Task: estimate the r2SCAN result for BaBe2(BO3)2 in Fddd (calculated at 600 K).
Answer: median free path (heat carriers) 2.5 nm, median speed (heat carriers) 2.8 km/s and median lifetime (heat carriers) 1.2 ps

Q: What does r2SCAN+rVV10 give for Ba3TiS5 in I4/mcm (calculated at 300 K)?
A: The median free path (heat carriers) is 7.3 nm, the median speed (heat carriers) is 2.0 km/s and the median lifetime (heat carriers) is 3.2 ps.

Task: estimate the r2SCAN+U result for MgAlCrO4 in Imma (at 600 K).
Answer: median free path (heat carriers) 48 nm, median speed (heat carriers) 5.0 km/s and median lifetime (heat carriers) 9.0 ps

Task: estimate the r2SCAN result for La2O2S in P63/mmc (calculated at 300 K).
Answer: median free path (heat carriers) 65 nm, median speed (heat carriers) 2.7 km/s and median lifetime (heat carriers) 22 ps